Calculated properties

## VCrFe4 [F-43m, No. 216]
DFT (PBEsol) results
remark: doubtful; without LO-TO splitting
highest Γ-point phonon frequency: 382 cm⁻¹

## W8Pt [I4/mmm]
EAM (force field) results
atomic volume: 16.0 Å³ per atom

## Nb3WS6 [R3]
DFT (PBEsol) results
near-Fermi-level density of states (DOS, window half-width ≈ 0.2 eV): 0.572 states/eV per atom

## C3H5AuClN [P21/m, No. 11]
DD-RSH-CAM results
calculated Eg: 6.67 eV

## Ag2Sn2SiGeSe8 [C2, No. 5], -3% biaxial (010) strain at constant perpendicular cell length
HSE06 hybrid DFT results
near-Fermi-level density of states (DOS, window half-width ≈ 0.4 eV): 0.344 states/eV per atom

## Ni4AgGa [Cmmm, No. 65]
DFT (PBEsol) results
near-Fermi-level density of states (DOS, window half-width ≈ 0.2 eV): 1.244 states/eV per atom
Voigt–Reuss–Hill shear modulus: 62.59 GPa
Hill-averaged Young's modulus: 169.1 GPa
Poisson's ratio (Hill): 0.351
polycrystalline longitudinal sound velocity: 5.319 km/s
speed of sound (shear waves, polycrystal): 2.551 km/s

## NiGa3 [P42/mnm, No. 136]
SOGGA results
atomic volume: 15.5 Å³ per atom

## PbGeSi [P-3m1], -2.4% biaxial strain in the (0001) plane
HSE06 hybrid DFT results
atomic volume: 26.1 Å³ per atom

## CaCu2AsSb [P3m1]
r2SCAN meta-GGA results
remark: without LO-TO splitting
highest Γ-point phonon frequency: 253 cm⁻¹

## TaWO5 [C2/c, No. 15]
DFT (PBEsol) results
near-Fermi-level density of states (DOS, window half-width ≈ 0.4 eV): 0.384 states/eV per atom

## Pd4Ge [P4/nbm, No. 125]
HSEsol results
remark: doubtful
near-Fermi-level density of states (DOS, window half-width ≈ 0.2 eV): 0.325 states/eV per atom

## Co4Rh [I4/m], at 8 GPa
DFT (PBEsol) results
dilatation ΔV/V: -3.255 %

## LiAgIn2Se4 [I-4, No. 82], +2% equibiaxial strain in (100)
DFT-LDA results
hole effective mass (harmonic mean over directions): 0.248 m_e

## Y2Pt6B [Fm-3m]
PET-MAD-S 1.6 (machine-learned potential) results
remark: without LO-TO splitting
highest Γ-point phonon frequency: 525 cm⁻¹

## Cu2CdSiS4 [I-42m, No. 121]
M11 results
calculated Eg: 7.17 eV
observed: Cu2CdSiS4 (wurtz-stannite, Pmn21): band gap = 2.45 eV (300 K, indirect)

## Ag2CdSiS2Se2 [C2]
PBEsol+D3(BJ) results
hole effective mass (harmonic mean over directions): 0.987 m_e